## LiVF5·H2O [C2]
r2SCAN+U results
remark: the magnetic order is undecided
magnetic moment per atom: 0.10 μB/atom

## silicon ditelluride [P2_1/c]
r2SCAN+rVV10 results
mean atomic volume: 33.7 Å³ per atom

## SiAs4Se8 [F-43m]
HSE06, with r2SCAN's spin-orbit correction results
calculated bandgap of the PV cell absorber: 0.99 eV

## CsCO2F [P2_1/m]
r2SCAN results
mean atomic volume: 21.7 Å³ per atom

## ScCoSi [Pnma]
LDA results
magnetic moment per atom: 0.00 μB/atom

## ZnSiBi2 [I-42d]
HSE06+D3 results
magnetic moment per atom: 0.00 μB/atom

## Fe13Pt3 [Amm2], (010) surface
r2SCAN results
surface energy per unit area: 2.31 J/m^2

## Fe3Pd4 [I4/mmm]
r2SCAN results
theoretical density: 10.14 g/cm³
energy above the convex hull of competing phases: 7 meV atom⁻¹
cohesive energy E_c: 4.48 eV/atom
density of states at the Fermi level: 0.61 per eV per atom